Computed values

Compound & Space group & Case & Method & Remark & Result \\
\hline
Co$_{3}$IrRu$_{2}$Ta$_{2}$ & C2/m, No. 12 & +1.5% equibiaxial strain in (001), other strain components zero & PBEsol & - & density of states within about 0.2 eV of the Fermi level 1.029 states/eV per atom; energy relative to the unstrained cell 12.50 meV/atom; mean in-plane stress, positive in tension 9.884 GPa \\
ordered HfTa$_{0.5}$Nb$_{0.5}$C$_{2}$ & C2/m, No. 12 & +3% (001) biaxial strain & PBE & - & density of states within about 0.2 eV of the Fermi level 0.315 states/eV per atom \\
SnNiAg$_{2}$ & F$\bar{4}$3m, No. 216 & -1.5% strain applied along the [001] axis & PBE & - & density of states within about 0.2 eV of the Fermi level 0.456 states/eV per atom; mean Fermi velocity 7.392 10⁵ m/s; energy relative to the unstrained cell 0.375 meV/atom; uniaxial stress, positive in tension -0.256 GPa \\
AlAgLi$_{2}$ & F$\bar{4}$3m, No. 216 & - & LDA & - & density of states within about 0.2 eV of the Fermi level 0.314 states/eV per atom; mean Fermi velocity 10.06 10⁵ m/s; Drude plasma energy (mean over directions) 7.743 eV; resistivity times mean free path, ρλ (mean over directions) 8.594 10⁻¹⁶ Ω m² \\
Ni$_{2}$NbZrSi$_{4}$ & Pmmm, No. 47 & - & LDA & - & density of states within about 0.2 eV of the Fermi level 0.881 states/eV per atom \\
IrAg & P-6m2 & - & PBE & - & density of states within about 0.2 eV of the Fermi level 1.187 states/eV per atom \\
AlBAs$_{2}$ & P$\bar{6}$m2, No. 187 & - & PBE+D3 & doubtful & density of states within about 0.2 eV of the Fermi level 0.061 states/eV per atom \\
NiPdPt$_{2}$Ge$_{4}$ & Pm, No. 6 & -4.5% strain applied along the [001] axis & r2SCAN & - & density of states within about 0.2 eV of the Fermi level 0.236 states/eV per atom \\
MoZrS$_{3}$Te & P3m1, No. 156 & - & PBEsol & - & density of states within about 0.2 eV of the Fermi level 0.619 states/eV per atom \\
antiperovskite AlSc$_{3}$C & Pm$\bar{3}$m, No. 221 & lattice parameters set to Sc$_{3}$GaC values & PBE & doubtful & density of states within about 0.2 eV of the Fermi level 0.200 states/eV per atom \\
AgW$_{2}$ & Fmmm, No. 69 & +0.75% strain applied along the [100] axis & PBE+SOC & - & density of states within about 0.2 eV of the Fermi level 0.680 states/eV per atom; mean Fermi velocity 4.787 10⁵ m/s \\
Ga$_{3}$PAsSb & P3m1, No. 156 & +0.75% (0001) biaxial strain & PBEsol & - & density of states within about 0.2 eV of the Fermi level 0.033 states/eV per atom; energy relative to the unstrained cell 1.051 meV/atom; mean in-plane stress, positive in tension 1.062 GPa \\
NbBiSe$_{4}$ & P$\bar{4}$m2, No. 115 & - & revTPSS & doubtful & density of states within about 0.2 eV of the Fermi level 0.325 states/eV per atom \\
MoVS$_{2}$Se$_{2}$ & P$\bar{6}$m2, No. 187 & lattice parameters set to WMoS$_{2}$Se$_{2}$ values & PBE & - & density of states within about 0.2 eV of the Fermi level 0.177 states/eV per atom; spin polarisation near the Fermi level -7.55 %; largest spin moment on one atom 1.087 μB \\
NiCoZr$_{2}$Si$_{4}$ & Pm, No. 6 & +1.5% (001) biaxial strain & PBEsol & - & density of states within about 0.2 eV of the Fermi level 0.351 states/eV per atom; energy relative to the unstrained cell 4.508 meV/atom; mean in-plane stress, positive in tension 3.283 GPa \\
Ni$_{3}$RuGe$_{3}$Si & Pm, No. 6 & -2.4% (001) biaxial strain & PBE & - & density of states within about 0.2 eV of the Fermi level 0.268 states/eV per atom; energy relative to the unstrained cell 13.06 meV/atom; mean in-plane stress, positive in tension -6.406 GPa \\